With r2SCAN meta-GGA, we obtain for potassium mercury palladium fluoride (K2HgPdF6) (space group P21/c) a formation energy from the elements of -2.13 eV per atom.
Calculations on TlOs2O4(PO4) (space group P1) with r2SCAN meta-GGA (remark: the magnetic order is undecided) yield a maximum local moment m_max of 0.93 μB, a net magnetization of 0.05 T, an absolute spin polarisation at the Fermi level of 31 % and a magnetic energy difference ΔE = E_other − E_FM (lowest-energy other order) of -180 meV per magnetic atom.
Calculations on sodium thallium bismuth fluoride (NaTl2BiF6) (space group Fm-3m) with r2SCAN meta-GGA yield a volume per atom of 17.9 Å³/atom.
With r²SCAN+U, we obtain for strontium manganese indium oxide (Sr2MnInO5) (space group Ima2) a volume per atom of 14.9 Å³/atom.
With r2SCAN meta-GGA, we obtain for Ca5Fe3O12 (space group P1) a formation energy from the elements of -2.32 eV per atom.
Calculations on sodium manganese aluminum oxide (Na5Mn4AlO10) (space group C2/m) with r²SCAN+U+rVV10 yield a magnetic moment of 0.00 Bohr magnetons per atom.
Calculations on magnesium rhodium hydride (Mg2RhH5) (space group I4mm) with r2SCAN meta-GGA yield a magnetic moment of 0.00 Bohr magnetons per atom.
With r2SCAN meta-GGA, we obtain for Ca2HgO3 (space group R-3m) a formation energy from the elements of -2.34 eV per atom.
Calculations on Ca4Mg12ZrAl12 intermetallic (space group I-43m) with r2SCAN meta-GGA yield a mass density of 2.41 g/cm^3, a decomposition energy (negative if stable) of 62 meV atom⁻¹, a cohesive energy of 2.84 eV per atom and a density of states at the Fermi level of 0.28 per eV per atom.
In experiments on TiO2 (rutile, P42/mnm), the density is 4.3 g/cm³ and the cohesive energy is 6.6 eV per atom. With GGA-PBE, we obtain for rutile TiO2 (space group P42/mnm) (no spin) a mass density of 4.15 g/cm^3 and a cohesive energy of 6.86 eV per atom.
Calculations on Ca3PrPd2Hg2 intermetallic (space group P4/mmm) with r2SCAN meta-GGA yield a volume per atom of 24.4 Å³/atom.
Calculations on rubidium chromium bromide (Rb2CrBr4) (space group Cmce) with r²SCAN+rVV10 yield a formation energy from the elements of -1.59 eV per atom.